DFT results

| Crystal | System | Theory | Remark | Result |
|---|---|---|---|---|
| amorphous In2O3 | In atom (bonded to 5 O; to 6 O without the defect; 3.89 Å from the defect) at interstitial H (charge -1; as a hydroxyl; nearest metals In at 2.5 Å, In at 2.6 Å, In at 2.6 Å, In at 2.7 Å and In at 3.0 Å) | HSE06 on r²SCAN geometries | such values missed their lab check, which had only other elements; a learned potential made the glass; it may ionize in a larger cell; metals trap two of the electrons, and in HSE06 such forms are almost never as stable as charge +1; includes a lasting rearrangement of the glass | C_Q(¹¹⁵In) 201 MHz |
| amorphous In-Ga oxide (In:Ga = 2:1) | In atom (bonded to 5 O; 3.62 Å from the defect) at an O vacancy (charge +2; the missing O was bonded to 2 In and 2 Ga; nearest metals Ga at 2.3 Å, Ga at 2.3 Å, In at 2.4 Å, In at 2.4 Å and In at 3.6 Å) | HSE06 on r²SCAN geometries | such values missed their lab check, which had only other elements; a learned potential made the glass | C_Q(¹¹⁵In) 140 MHz |
| amorphous In-Zn oxide (In:Zn = 2:1) | In atom (bonded to 5 O; 3.16 Å from the defect) at interstitial H (charge +1; as a hydroxyl; nearest metals Zn at 2.3 Å, In at 2.6 Å, In at 2.7 Å, In at 2.8 Å and In at 3.0 Å) | r²SCAN | such values missed their lab check, which had only other elements; a learned potential made the glass | C_Q(¹¹⁵In) 181 MHz; EFG asymmetry parameter η 0.52 |
| amorphous phase of In-Ga-Zn-O with 3:1:1 cation stoichiometry | In atom (bonded to 6 O; 2.69 Å from the defect) at interstitial H (charge -1; as a hydroxyl; nearest metals Zn at 2.3 Å, In at 2.5 Å, Zn at 2.5 Å, In at 2.7 Å and In at 3.0 Å) | HSE06 on r²SCAN geometries | such values missed their lab check, which had only other elements; a learned potential made the glass; metals trap two of the electrons, and in HSE06 such forms are almost never as stable as charge +1 | C_Q(¹¹⁵In) -163 MHz |
| a-In-Zn-O (cation ratio In:Zn = 5:1) | In atom (bonded to 5 O; to 6 O without the defect; 3.34 Å from the defect) at interstitial H (charge -1; as a hydroxyl; nearest metals In at 2.7 Å, In at 2.7 Å, In at 2.9 Å, In at 3.3 Å and In at 3.3 Å) | HSE06 on r²SCAN geometries | such values missed their lab check, which had only other elements; a learned potential made the glass; metals trap two of the electrons, and in HSE06 such forms are almost never as stable as charge +1; includes a lasting rearrangement of the glass | C_Q(¹¹⁵In) -263 MHz |
| amorphous phase of In-Ga-Zn-O with 10:1:1 cation stoichiometry | In atom (bonded to 6 O; 3.75 Å from the defect) at interstitial H (charge +1; as a hydroxyl; nearest metals In at 2.8 Å, Zn at 2.8 Å, In at 2.9 Å, Ga at 3.4 Å and In at 3.7 Å) | r²SCAN | such values missed their lab check, which had only other elements; a learned potential made the glass; includes a lasting rearrangement of the glass | C_Q(¹¹⁵In) -191 MHz; EFG asymmetry parameter η 0.62 |
| a-In-Zn-O (cation ratio In:Zn = 1:1) | In atom (bonded to 6 O; 2.64 Å from the defect) at interstitial H (charge +1; as a hydroxyl; nearest metals Zn at 2.5 Å, Zn at 2.6 Å, Zn at 2.6 Å, In at 2.6 Å and In at 2.8 Å) | r²SCAN | such values missed their lab check, which had only other elements; a learned potential made the glass | C_Q(¹¹⁵In) -267 MHz; EFG asymmetry parameter η 0.83 |
| amorphous In-Ga-Zn oxide (In:Ga:Zn = 2:3:1) | In atom (with a share of the trapped electrons; neighbours O at 2.31, 2.39, 2.41 and 2.45 Å; nearest metal Ga at 3.32 Å; 2.78 Å from the defect) at interstitial H (charge -1; as a hydroxyl; nearest metals Zn at 2.4 Å, Ga at 2.6 Å, In at 2.7 Å, In at 2.8 Å and Ga at 3.0 Å) | LAK on r²SCAN geometries | such values missed their lab check, which had only other elements; a learned potential made the glass; it may ionize in a larger cell; metals trap two of the electrons, and in HSE06 such forms are almost never as stable as charge +1 | C_Q(¹¹⁵In) 139 MHz; EFG asymmetry parameter η 0.63 |
| amorphous In-Ga-Zn oxide (In:Ga:Zn = 3:2:1) | In atom (bonded to 6 O; 2.81 Å from the defect) at interstitial H (charge -1; as a hydroxyl; nearest metals Ga at 2.6 Å, In at 2.7 Å, In at 2.8 Å, In at 3.0 Å and In at 3.4 Å) | r²SCAN | such values missed their lab check, which had only other elements; a learned potential made the glass; it may ionize in a larger cell; metals trap two of the electrons, and in HSE06 such forms are almost never as stable as charge +1 | C_Q(¹¹⁵In) 248 MHz; EFG asymmetry parameter η 0.65 |
| amorphous In-Ga-Zn oxide (In:Ga:Zn = 2:1:3) | In atom (neighbours O at 2.06, 2.09, 2.21, 2.36 and 2.41 Å; H at 1.86 Å; nearest metal Zn at 3.11 Å; 1.86 Å from the defect) at interstitial H (charge -1; as H on metal; nearest metals In at 1.9 Å, In at 2.5 Å, In at 2.5 Å, Zn at 2.5 Å and Ga at 2.7 Å) | LAK on r²SCAN geometries | such values missed their lab check, which had only other elements; a learned potential made the glass; usually not the lowest form at this charge | C_Q(¹¹⁵In) 338 MHz; EFG asymmetry parameter η 0.51 |